First-principles data

When La2MnNi9 (space group Cmmm) is calculated with r2SCAN meta-GGA, the La 5d projected DOS at the Fermi level (states/eV per La atom) is 0.32, the La 4f projected DOS at the Fermi level (states/eV per La atom) is 0.049, the Mn 3d projected DOS at the Fermi level (states/eV per Mn atom) is 0.25 and the Ni 3d projected DOS at the Fermi level (states/eV per Ni atom) is 0.61.
When CGaTa2 (space group R3m) is calculated with r2SCAN meta-GGA, the Ta 5d projected DOS at the Fermi level (states/eV per Ta atom) is 0.58, the Ga 4s projected DOS at the Fermi level (states/eV per Ga atom) is 0.006, the Ga 4p projected DOS at the Fermi level (states/eV per Ga atom) is 0.095 and the C 2p projected DOS at the Fermi level (states/eV per C atom) is 0.062.
When H9Ni2Zr4 (space group P-1) is calculated with r2SCAN meta-GGA, the Zr 4d projected DOS at the Fermi level (states/eV per Zr atom) is 0.69, the Ni 3d projected DOS at the Fermi level (states/eV per Ni atom) is 0.67 and the H 1s projected DOS at the Fermi level (states/eV per H atom) is 0.013.
We ran r2SCAN meta-GGA on Ag2InMg (space group P4/mmm) and found that its Ag 4d projected DOS at the Fermi level (states/eV per Ag atom) is 0.035, its In 5s projected DOS at the Fermi level (states/eV per In atom) is 0.14 and its In 5p projected DOS at the Fermi level (states/eV per In atom) is 0.40.
We ran r2SCAN+rVV10 on Ag4Sb3SnSr2 (space group P-4m2) and found that its Sr 4d projected DOS at the Fermi level (states/eV per Sr atom) is 0.21, its Ag 4d projected DOS at the Fermi level (states/eV per Ag atom) is 0.086, its Sn 5s projected DOS at the Fermi level (states/eV per Sn atom) is 0.10, its Sn 5p projected DOS at the Fermi level (states/eV per Sn atom) is 0.44, its Sb 5s projected DOS at the Fermi level (states/eV per Sb atom) is 0.023 and its Sb 5p projected DOS at the Fermi level (states/eV per Sb atom) is 0.50.
We ran r2SCAN meta-GGA on IrPtCuGa (space group F-43m) and found that its Ir 5d projected DOS at the Fermi level (states/eV per Ir atom) is 0.61, its Pt 5d projected DOS at the Fermi level (states/eV per Pt atom) is 0.29, its Cu 3d projected DOS at the Fermi level (states/eV per Cu atom) is 0.17, its Ga 4s projected DOS at the Fermi level (states/eV per Ga atom) is 0.017 and its Ga 4p projected DOS at the Fermi level (states/eV per Ga atom) is 0.10.
When In3Ga (space group Cmcm) is calculated with r2SCAN meta-GGA, the In 5s projected DOS at the Fermi level (states/eV per In atom) is 0.14, the In 5p projected DOS at the Fermi level (states/eV per In atom) is 0.30, the Ga 4s projected DOS at the Fermi level (states/eV per Ga atom) is 0.11 and the Ga 4p projected DOS at the Fermi level (states/eV per Ga atom) is 0.32.
We ran r2SCAN meta-GGA on Y3Ni2Zn4 (space group C2/m) and found that its Y 4d projected DOS at the Fermi level (states/eV per Y atom) is 1.01, its Ni 3d projected DOS at the Fermi level (states/eV per Ni atom) is 0.49 and its Zn 3d projected DOS at the Fermi level (states/eV per Zn atom) is 0.011.
We ran r2SCAN+rVV10 on MnRhTe4 (space group P2/m) and found that its Mn 3d projected DOS at the Fermi level (states/eV per Mn atom) is 0.16, its Rh 4d projected DOS at the Fermi level (states/eV per Rh atom) is 0.28, its Te 5s projected DOS at the Fermi level (states/eV per Te atom) is 0.009 and its Te 5p projected DOS at the Fermi level (states/eV per Te atom) is 0.39.
When PaS8Sb3Tl3 (space group R-3m) is calculated with r2SCAN+rVV10, the S 3p projected DOS at the Fermi level (states/eV per S atom) is 0.003.
We ran r2SCAN meta-GGA on C4NiZr6 (space group Cmcm) and found that its Zr 4d projected DOS at the Fermi level (states/eV per Zr atom) is 0.36, its Ni 3d projected DOS at the Fermi level (states/eV per Ni atom) is 0.32 and its C 2p projected DOS at the Fermi level (states/eV per C atom) is 0.083.
We ran r2SCAN meta-GGA on Ga4Ti3Zn (space group Pmna) and found that its Ti 3d projected DOS at the Fermi level (states/eV per Ti atom) is 1.02, its Zn 3d projected DOS at the Fermi level (states/eV per Zn atom) is 0.010, its Ga 4s projected DOS at the Fermi level (states/eV per Ga atom) is 0.013 and its Ga 4p projected DOS at the Fermi level (states/eV per Ga atom) is 0.13.
When AsGaSc4Se2 (space group P2/m) is calculated with r2SCAN meta-GGA, the Sc 3d projected DOS at the Fermi level (states/eV per Sc atom) is 0.34, the Ga 4s projected DOS at the Fermi level (states/eV per Ga atom) is 0.002, the Ga 4p projected DOS at the Fermi level (states/eV per Ga atom) is 0.33, the As 4s projected DOS at the Fermi level (states/eV per As atom) is 0.001, the As 4p projected DOS at the Fermi level (states/eV per As atom) is 0.051 and the Se 4p projected DOS at the Fermi level (states/eV per Se atom) is 0.047.
We ran r2SCAN meta-GGA on CaGeZn11 (space group C2/m) and found that its Ca 3d projected DOS at the Fermi level (states/eV per Ca atom) is 0.40, its Zn 3d projected DOS at the Fermi level (states/eV per Zn atom) is 0.007, its Ge 4s projected DOS at the Fermi level (states/eV per Ge atom) is 0.056 and its Ge 4p projected DOS at the Fermi level (states/eV per Ge atom) is 0.29.
We ran r2SCAN meta-GGA on Sc5Zr (space group Amm2) and found that its Sc 3d projected DOS at the Fermi level (states/eV per Sc atom) is 0.91 and its Zr 4d projected DOS at the Fermi level (states/eV per Zr atom) is 1.15.
We ran r2SCAN+rVV10 on AsBa6I3Po2 (space group C2/m) and found that its Ba 5d projected DOS at the Fermi level (states/eV per Ba atom) is 0.71, its As 4s projected DOS at the Fermi level (states/eV per As atom) is 0.002, its As 4p projected DOS at the Fermi level (states/eV per As atom) is 0.046, its Po 6p projected DOS at the Fermi level (states/eV per Po atom) is 0.039 and its I 5p projected DOS at the Fermi level (states/eV per I atom) is 0.032.
When Zr4RhGa (space group I422) is calculated with r2SCAN meta-GGA, the Zr 4d projected DOS at the Fermi level (states/eV per Zr atom) is 0.78, the Rh 4d projected DOS at the Fermi level (states/eV per Rh atom) is 0.31, the Ga 4s projected DOS at the Fermi level (states/eV per Ga atom) is 0.032 and the Ga 4p projected DOS at the Fermi level (states/eV per Ga atom) is 0.18.
We ran r2SCAN+rVV10 on K2PuTe4Zr (space group P2/m) and found that its Pu 6d projected DOS at the Fermi level (states/eV per Pu atom) is 0.20, its Pu 5f projected DOS at the Fermi level (states/eV per Pu atom) is 2.06, its Zr 4d projected DOS at the Fermi level (states/eV per Zr atom) is 1.05, its Te 5s projected DOS at the Fermi level (states/eV per Te atom) is 0.004 and its Te 5p projected DOS at the Fermi level (states/eV per Te atom) is 0.073.
When As2CNTi4 (space group P-3m1) is calculated with r2SCAN meta-GGA, the Ti 3d projected DOS at the Fermi level (states/eV per Ti atom) is 0.79, the C 2p projected DOS at the Fermi level (states/eV per C atom) is 0.073, the As 4s projected DOS at the Fermi level (states/eV per As atom) is 0.011, the As 4p projected DOS at the Fermi level (states/eV per As atom) is 0.29 and the N 2p projected DOS at the Fermi level (states/eV per N atom) is 0.053.
When IrLaSn3 (space group I4mm) is calculated with r2SCAN meta-GGA, the La 5d projected DOS at the Fermi level (states/eV per La atom) is 0.29, the La 4f projected DOS at the Fermi level (states/eV per La atom) is 0.13, the Ir 5d projected DOS at the Fermi level (states/eV per Ir atom) is 0.29, the Sn 5s projected DOS at the Fermi level (states/eV per Sn atom) is 0.044 and the Sn 5p projected DOS at the Fermi level (states/eV per Sn atom) is 0.21.
When BaNiSn3 (space group Pmn2_1) is calculated with r2SCAN meta-GGA, the Ba 5d projected DOS at the Fermi level (states/eV per Ba atom) is 0.19, the Ni 3d projected DOS at the Fermi level (states/eV per Ni atom) is 0.22, the Sn 5s projected DOS at the Fermi level (states/eV per Sn atom) is 0.044 and the Sn 5p projected DOS at the Fermi level (states/eV per Sn atom) is 0.26.
When Ca3Ga3Ge2Ni (space group P-62m) is calculated with r2SCAN meta-GGA, the Ca 3d projected DOS at the Fermi level (states/eV per Ca atom) is 0.19, the Ni 3d projected DOS at the Fermi level (states/eV per Ni atom) is 0.21, the Ga 4s projected DOS at the Fermi level (states/eV per Ga atom) is 0.049, the Ga 4p projected DOS at the Fermi level (states/eV per Ga atom) is 0.24, the Ge 4s projected DOS at the Fermi level (states/eV per Ge atom) is 0.007 and the Ge 4p projected DOS at the Fermi level (states/eV per Ge atom) is 0.33.
When AuCaCdIn (space group Cmc2_1) is calculated with r2SCAN meta-GGA, the Ca 3d projected DOS at the Fermi level (states/eV per Ca atom) is 0.36, the Au 5d projected DOS at the Fermi level (states/eV per Au atom) is 0.059, the Cd 4d projected DOS at the Fermi level (states/eV per Cd atom) is 0.009, the In 5s projected DOS at the Fermi level (states/eV per In atom) is 0.036 and the In 5p projected DOS at the Fermi level (states/eV per In atom) is 0.61.
We ran r2SCAN+U on Mn7O48P12Sn (space group P1) and found that its Mn 3d projected DOS at the Fermi level (states/eV per Mn atom) is 0.13, its Sn 5s projected DOS at the Fermi level (states/eV per Sn atom) is 0.003, its Sn 5p projected DOS at the Fermi level (states/eV per Sn atom) is 0.005, its P 3p projected DOS at the Fermi level (states/eV per P atom) is 0.003 and its O 2p projected DOS at the Fermi level (states/eV per O atom) is 0.40.
We ran r2SCAN meta-GGA on GaLaPdPt (space group P-6m2) and found that its La 5d projected DOS at the Fermi level (states/eV per La atom) is 0.52, its La 4f projected DOS at the Fermi level (states/eV per La atom) is 0.084, its Pd 4d projected DOS at the Fermi level (states/eV per Pd atom) is 0.14, its Pt 5d projected DOS at the Fermi level (states/eV per Pt atom) is 0.16, its Ga 4s projected DOS at the Fermi level (states/eV per Ga atom) is 0.046 and its Ga 4p projected DOS at the Fermi level (states/eV per Ga atom) is 0.55.
We ran r2SCAN meta-GGA on Sc8Te (space group I4/mmm) and found that its Sc 3d projected DOS at the Fermi level (states/eV per Sc atom) is 0.88, its Te 5s projected DOS at the Fermi level (states/eV per Te atom) is 0.008 and its Te 5p projected DOS at the Fermi level (states/eV per Te atom) is 0.077.
We ran r2SCAN meta-GGA on Ca2NiZn2 (space group Ibam) and found that its Ca 3d projected DOS at the Fermi level (states/eV per Ca atom) is 0.35, its Ni 3d projected DOS at the Fermi level (states/eV per Ni atom) is 0.35 and its Zn 3d projected DOS at the Fermi level (states/eV per Zn atom) is 0.004.
We ran r2SCAN meta-GGA on Cu3InS4 (space group I-42m) and found that its Cu 3d projected DOS at the Fermi level (states/eV per Cu atom) is 0.82, its In 5s projected DOS at the Fermi level (states/eV per In atom) is 0.016, its In 5p projected DOS at the Fermi level (states/eV per In atom) is 0.069 and its S 3p projected DOS at the Fermi level (states/eV per S atom) is 0.76.
We ran r2SCAN meta-GGA on Ca6Au2P (space group P21/c) and found that its Ca 3d projected DOS at the Fermi level (states/eV per Ca atom) is 0.33, its Au 5d projected DOS at the Fermi level (states/eV per Au atom) is 0.020 and its P 3p projected DOS at the Fermi level (states/eV per P atom) is 0.16.
When Bi2Sn2Y5 (space group Cmce) is calculated with r2SCAN+rVV10, the Y 4d projected DOS at the Fermi level (states/eV per Y atom) is 0.93, the Sn 5s projected DOS at the Fermi level (states/eV per Sn atom) is 0.007, the Sn 5p projected DOS at the Fermi level (states/eV per Sn atom) is 0.098, the Bi 6s projected DOS at the Fermi level (states/eV per Bi atom) is 0.007 and the Bi 6p projected DOS at the Fermi level (states/eV per Bi atom) is 0.051.
We ran r2SCAN meta-GGA on CaY2Zn2 (space group Cmcm) and found that its Ca 3d projected DOS at the Fermi level (states/eV per Ca atom) is 0.43, its Y 4d projected DOS at the Fermi level (states/eV per Y atom) is 1.04 and its Zn 3d projected DOS at the Fermi level (states/eV per Zn atom) is 0.010.
When As2MnRh (space group Pmc2_1) is calculated with r2SCAN meta-GGA, the Mn 3d projected DOS at the Fermi level (states/eV per Mn atom) is 0.46, the Rh 4d projected DOS at the Fermi level (states/eV per Rh atom) is 0.50, the As 4s projected DOS at the Fermi level (states/eV per As atom) is 0.044 and the As 4p projected DOS at the Fermi level (states/eV per As atom) is 0.26.